r2SCAN+D3(BJ)-ATM run on Y2TaNbO8 (space group C2, No. 5) finished: formation energy = -3.54 eV/atom
DFT (PBEsol) run on Ti2Ni2GeSi (space group P21/m, No. 11), (010) surface plane, 3.7 Å film finished: density of states within about 0.2 eV of the Fermi level = 0.893 states/eV per atom
DFT (r2SCAN) run on NbWTi2O8 (space group Immm) finished: volume = 11.0 Å³/atom
DFT (PBE) run on CaMn5S6 (space group C2/m, No. 12), (100) surface plane, 11.1 Å film (remark: not the ground state) finished: surface energy = 0.77 J/m2
r2SCAN+D4 run on β-strontium disilicide (space group I41/amd, No. 141), (110) surface plane, 14.0 Å film finished: work function = 3.32 eV
PET-OMAD-S (machine-learned potential) run on C40 tantalum disilicide, (0001) surface plane, 6.6 Å film finished: surface energy = 2.28 J/m2
DFT (LDA) run on LiSc2Pt (space group Fm-3m, No. 225), (110) surface plane, 4.6 Å film (remark: doubtful: it includes the strain energy of another functional's geometry) finished: surface energy = 1.32 J/m2
DFT (PBE) run on CoSBr (space group Pmmn, No. 59) finished: density of states within about 0.2 eV of the Fermi level = 0.272 states/eV per atom
PW91 run on InScO3 (space group C2/m, No. 12) finished: hole mass (harmonic mean over directions) = 2.721 m_e
DFT (PBEsol) run on Pd2Au3, (100) film, about 8 Å thick ({211} on the underlying cubic axes), with Pt for the outermost Pd finished: calculated band gap = 0.00 eV
rev-vdW-DF2 run on PbSiAsSb (space group R3m, No. 160), ultrathin sheet, 2 layers finished: calculated band gap = 0.00 eV
DFT (PBE) run on hexagonal iron germanide (space group P6/mmm, No. 191), (10-10) surface plane, 10.0 Å film finished: mean distance to the nearest neighbour = 2.437 Å, distance between the film's outermost nuclei = 8.688 Å, shortest distance between two atoms = 2.379 Å